Simulation summary

K4NaHg3F12 (Im-3m, no. 229)
functional: r2SCAN meta-GGA
plasma frequency: 1.28 eV
rms Fermi velocity: 2.11 ×10⁵ m/s
resistivity times mean free path: 67.8 ×10⁻¹⁶ Ω m²
spin polarisation of current: -97 %